the L21 ScPt2In (110) surface (slab thickness = 4.6 Å) was studied in PBEsol, where its theoretical energy band gap equals 0.00 eV.